Calculated properties

KZnFeF6 in Imma
functional: r2SCAN+U
mean atomic volume: 15.4 Å3/atom

CsCuBr2 in Cmcm
functional: r2SCAN+rVV10
mean atomic volume: 30.0 Å3/atom

NaTlI2 in I4/mcm
functional: r2SCAN+rVV10
mean atomic volume: 35.3 Å3/atom

Sc2RuGa in Fm-3m
functional: GGA-PBE
mean atomic volume: 17.6 Å3/atom

Na2MnTe2 in P3m1
functional: r²SCAN
mean atomic volume: 29.9 Å3/atom

Nb4RhP in I422
functional: r²SCAN
mean atomic volume: 16.4 Å3/atom

Pr2Ti2O3Se2 in I4/mmm
functional: r²SCAN
mean atomic volume: 17.4 Å3/atom

N2IO6Br in P1
functional: rev-vdW-DF2
mean atomic volume: 17.9 Å3/atom